Simulation summary

Compound & Space group & Theory & Formation energy [eV per atom] \\
\hline
Ti$_4$Mo$_2$N$_7$ & No. 164 & r2SCAN meta-GGA & -1.2 \\